Computed values

thermal atomic layer deposition of Ir on Ir(111) using Ir(CH2CHCH2)3, O2 and CH3OH, pulsed in that order, doses: 10 Pa for 2 s then 100 Pa for 10 s then 100 Pa for 10 s, with 5 s purges by a mean-field microkinetic model on r²SCAN+rVV10//rev-vdW-DF2 (worse than guessing on published processes) (remark: this model missed its lab check; the precursor already loosens a ligand as it lands; the model has no sink for the precursor's carbon, so any that stays limits growth; self-limited growth, with solid C favoured) -> net number of Ir atoms deposited per unit area per cycle at 100 °C 0.17 atoms/nm², net number of Ir atoms deposited per unit area per cycle at 200 °C 1.6 atoms/nm²
thermal atomic layer deposition of IrSi from sequential Ir(CH2CHCH2)3 and SiH3CH3 pulses on the silicon-terminated IrSi(011) surface (lattice parameters b < a < c), doses: 10 Pa for 2 s then 100 Pa for 10 s, with 5 s purges by a mean-field microkinetic model on r²SCAN+rVV10//rev-vdW-DF2 (worse than guessing on published processes) (remark: this model missed its lab check; growth from the precursor alone may be false; the model has no sink for the precursor's carbon, so any that stays limits growth; no growth of IrSi; that may be false, as this functional puts deposition too far uphill) -> net number of Ir atoms deposited per unit area per cycle at 100 °C 0.00 atoms/nm², net number of Si atoms deposited per unit area per cycle at 100 °C 0.00 atoms/nm²